Within r2SCAN+rVV10, a Si₂Ge≡Ge• centre near the SiO2/relaxed Si0.5Ge0.5(001) interface (0.9 Å into the Si0.5Ge0.5 from interface 1, total charge 0, reaction: Ge• + HCl → Ge-Cl + H) (remark: one path at one site in one model; the released atom ends up bonded, not free; an end point may not be fully relaxed; the path dips below its start; not checked against measurements) is found to have an energy of the initial state with respect to the neutral dangling bond plus free HCl of 0.52 eV.